LAK ΔSCF on r2SCAN geometries gives a Ga atom (neighbours O at 1.84, 1.86, 1.88 and 1.88 Å; nearest metal In at 2.93 Å; 2.84 Å from the defect) at interstitial H (charge +1; as a hydroxyl; nearest metals Ga at 2.5 Å, Zn at 2.5 Å, Zn at 2.7 Å, Ga at 2.7 Å and Ga at 2.8 Å) in am-InGaZnO$_4$ (remark: not checked against measurements; a learned potential made the glass; includes a lasting rearrangement of the glass; without the cell's charged background, about 0.2 eV higher per unit of positive charge) a Ga 2p chemical shift in binding energy, referenced to the average of all Ga sites in the defect-free film of 0.60 eV.